Computed values

RuCl₃* dissociation to RuCl₂* + Cl* over the Ru/Si-terminated CsCl-type RuSi(110) slab by optB88-vdW//rev-vdW-DF2 (remark: this method puts whole depositions too far uphill) → reaction energy (each species adsorbed separately) -0.13 eV
the reaction SiH4* → SiH3* + H* on Mo(110) precovered with 4.5 N(CH3)2 per nm², 1.12 nm² cell by rev-vdW-DF2 (remark: not checked against measurements; the layer rearranges into a higher form than its reference, and a lower one may exist; an adsorbed state may be short-lived; it may split as it lands) → reaction energy (each species adsorbed separately) -1.24 eV
NH₂/NH-terminated amorphous Si₃N₄ (4.3 NH₂/nm², 4.3 NH/nm²), reaction Mo(CO)6 → Mo(CO)5* + CO at a full inhibitor layer of HCOOH (bound by HCOOH + NH2* → CHO2* + NH3; 4.3 per nm²), 1.16 nm² periodic slab model by rev-vdW-DF2//r2SCAN+rVV10 (remark: not checked against measurements; its edge-sharing tetrahedra may be unusually reactive; one patch of a glass that a learned potential made; the separated products may be too high; the slab has a lower form) → reaction energy (from the separated reactants to the separated products) 0.87 eV
reaction ScCp2* + AlH(CH3)2Cl* → ScHCp2* + Al(CH3)2Cl* on Al/Sc-terminated Al3Sc(111) by rev-vdW-DF2 (remark: this method puts whole depositions too far uphill) → reaction energy (each species adsorbed separately) -0.20 eV
surface reaction NH₃(ads) + F(ads) → NH₂(ads) + HF(ads) on Si-terminated PtSi(011) (lattice parameters b < a < c) by r2SCAN+rVV10//rev-vdW-DF2 (remark: not checked against measurements) → reaction energy (each species adsorbed separately) 1.84 eV
hydroxylated α-cristobalite SiO₂(101) with 4.9 single silanols per nm², reaction O-H* + SiMe3Cl → O-SiMe2Cl* + CH4 (first ligand exchange), 1.63 nm² simulation cell by ωB97M-V//r2SCAN+rVV10 (remark: not checked against measurements; other bonds change too) → reaction energy (from the separated reactants to the separated products) -1.52 eV, reaction energy (from the separated reactants to the adsorbed products, before desorption) -1.63 eV, desorption energy of the gaseous product 0.11 eV
the reaction Ni(tmeda)(C2H5)Cl* + H* → Ni(tmeda)Cl* + C2H6* on Al/Ni-terminated NiAl(110), tmeda: tetramethylethylenediamine by rev-vdW-DF2 (remark: this method puts whole depositions too far uphill) → reaction energy (each species adsorbed separately) -1.47 eV
amorphous HfO₂ surface with an OH density of 6.7 nm⁻², reaction O-H* + SiMe3Cl → O-SiMe3* + HCl (SiMe3Cl = chlorotrimethylsilane), 1.19 nm² periodic slab model by rev-vdW-DF2//r2SCAN+rVV10 (remark: not checked against measurements; one patch of a glass that a learned potential made) → reaction energy (from the separated reactants to the separated products) -0.10 eV